Calculated properties

Within PBEsol, the band of the symmetric C-H stretch of CH2 bonded to C and N (one mode per cell) at the reacting site after the step Hf(NEtMe)4 → Hf(NEtMe)3* + NEtMe* on bare β-Si3N4(0001) (1.5 nm² cell) (remark: such values missed their lab check in r2SCAN+rVV10; the product may have lower forms) is found to have a harmonic frequency of 2807 cm^-1. Within r²SCAN + transition-state theory with r²SCAN vibrations, ZrSi2 (Cmcm) (0.2 at.% excess Si) (remark: this method missed its lab check on diffusion in compounds; a lower path may exist) is found to have an Arrhenius activation energy of the b-axis net-transport diffusion coefficient (not the tracer one) of Zr at 300 °C of 4.95 eV, a log10 of the mass-transport (non-tracer) diffusion coefficient of Zr along the b axis in cm²/s at 100 °C of -69.9, a log10 of the mass-transport (non-tracer) diffusion coefficient of Zr along the b axis in cm²/s at 300 °C of -46.5, a log10 of the mass-transport (non-tracer) diffusion coefficient of Zr along the b axis in cm²/s at 400 °C of -40.0, a frequency factor D_0 of the zirconium net-transport diffusivity (not the tracer value), b-axis direction of 0.001 cm²/s and an activation volume ΔV* of the net-transport diffusion coefficient of Zr along b (not the tracer coefficient) of 0.36 atomic volumes. Within r2SCAN, C segregated at the Σ7 (21-30)[0001] symmetric tilt grain boundary in hcp Ru (areal solute density 1/0.61 nm⁻²) (remark: only its sign was checked against measurements; the host has moments that may be an artifact) is found to have a free-surface minus interface segregation energy per solute atom (Rice-Wang, negative = embrittling), with the most stable site on either fracture surface of -0.34 eV and a Δ(2γ_int), solute at its most stable site on either fracture surface of -0.09 J/m². Within r²SCAN+rVV10, Hf0.5Zr0.5O2, polar orthorhombic phase (Pca21) (epitaxially strained to the (001) plane of the polar phase at +2% biaxial strain, in its own lowest-energy orientation, single Hf16Zr16O64 SQS) (remark: not checked against measurements) is found to have an energy difference from the polar Pca2_1 film, E − E_film(Pca2_1) of -12.2 meV per formula unit.